DFT results

KAgBi2Se4 in Imma by r²SCAN => ΔEf -0.58 eV/atom
AuKO2 in Cmcm by r²SCAN => ΔEf -0.91 eV/atom
GaPtIrNpSi in Cmme by r²SCAN => ΔEf -0.91 eV/atom
Nb9Se in P21/m by r²SCAN => ΔEf -0.16 eV/atom
La4O4Se3 in Amm2, no spin by r²SCAN+rVV10 => ΔEf -3.16 eV/atom
In4Pt3Cs in P4/mmm, NM calculation by r²SCAN => ΔEf -0.42 eV/atom
HfNiSi in Pnma, no spin by r²SCAN => ΔEf -0.91 eV/atom
Nb6Al3O11 in P-3m1 by r²SCAN => ΔEf -2.54 eV/atom